Computed values

## N on Si's site near the interface of nitrided SiO2 on Si(001), d_int = 2.6 Å (in Si, from interface #1)
hybrid DFT (HSE06) results
remark: one site in one model; one charge is only metastable; includes a wider rearrangement of the stack; this method missed its lab check
trap energy ET − EV for the -1/-2 transition, referenced to the Si valence band: 1.23 eV

## single Si vacancy in the near-interface region of HfSiO4 on (001)-oriented Si, 4-fold Si-coordinated site in Si, 4.6 Å away from interface 1, where the upper Si(001) face meets HfSiO4
HISS results
remark: one site in one model; one charge is only metastable; a nearby site is lower; a lower state of another sort isn't counted; not converged with the cell's size; the same calculation in HSE06 missed its lab check
trap energy ET − EV for the +2/+1 transition, referenced to the Si valence band: -0.07 eV

## O vacancy near the interface in Hf0.5Zr0.5O2/SiO2/Si(001), in Hf0.5Zr0.5O2 (amorphous), distance 1.7 Å to the first SiO2–Hf0.5Zr0.5O2 boundary, interface 2, site with 3-fold hafnium coordination
DFT (r2SCAN) results
remark: one site in one model; not converged with the cell's size; a lower structure may be missing; the same calculation in HSE06 missed its lab check
trap energy ET − EV for the +2/0 transition, referenced to the Si valence band: 0.39 eV

## single Si vacancy in the near-interface region of HfO2 on (001)-oriented Si, 1.6 Å into the Si from interface 2, the lower (001) face of Si against HfO2, at a site bonded to 4 Si
TASK results
remark: one site in one model; the defect moves or rebonds away from this site; includes a wider rearrangement of the stack; not converged with the cell's size; the same calculation in HSE06 missed its lab check
trap energy ET − EV for the +2/+1 transition, referenced to the Si valence band: 0.09 eV

## interstitial H near the interface of ZrO2/SiO2 on Si(001), depth 0.7 Å in the amorphous SiO2, from interface 2 (the first interface between SiO2 and ZrO2), 1 O neighbours in charge state +1, 1 Zr in charge state -1
hybrid DFT (HSE06) results
remark: one site in one model; one charge is only metastable; the H stays a proton, with its electrons on the stack's own atoms; its depth differs with its charge; this method missed its lab check
trap energy ET − EV for the 0/-1 transition, referenced to the Si valence band: -1.34 eV
trap level depth Ec − Et for the 0/-1 transition, relative to Ec of silicon: 2.47 eV
defect level (0/-1) above EV of a-SiO2: 2.18 eV
Ec − E(0/-1), amorphous SiO2: 5.29 eV
defect level (0/-1) above EV of a-ZrO2: 1.75 eV
Ec − E(0/-1), amorphous ZrO2: 3.31 eV

## interstitial Si near the interface of Si4O5N2 on Si(001), 1.2 Å into the Si from interface 1, bonded to 1 N + 1 O + 1 Si at charge +2, bonded to 1 N + 3 Si at charge 0
HISS results
remark: one site in one model; a metastable level in HSE06; the same calculation in HSE06 missed its lab check
trap energy ET − EV for the +2/+1 transition, referenced to the Si valence band: 0.72 eV
trap energy ET − EV for the +1/0 transition, referenced to the Si valence band: 0.49 eV

## O interstitial near the Si(001) interface with Al2O3, 0.6 Å into the Si from interface 2, the lower (001) face of Si against Al2O3, bonded to 2 Si at charge 0, bonded to 2 Al at charge -2
HISS results
remark: one site in one model; a metastable level in HSE06; not converged with the cell's size; its depth differs with its charge; the same calculation in HSE06 missed its lab check
trap energy ET − EV for the -1/-2 transition, referenced to the Si valence band: 0.79 eV